Computed values

Al1 As2 Ga2 Sb1 [Imm2, orthorhombic] by LAK (remark: doubtful) -> average electron effective mass 0.10 mₑ
N2 Si1 Zn1 [R3m, rhombohedral], neutral antisite Zn on the Si sublattice, -1.2% biaxial strain in the (0001) plane of the ordered structure, 28-atom supercell by DFT (PBEsol) -> mean radial displacement of the defect's first coordination shell (positive outward) 0.219 Å, displacement d_max of the most displaced host atom 0.223 Å
spinel Si3N4, Si-site B (4-fold site), on 1 of 12 sublattice sites by SevenNet-0 (machine-learned potential) -> energy of substitution 2.6 eV
α-cristobalite-like CO2 by DFT (PBE) -> ΔE_f -0.8 eV/atom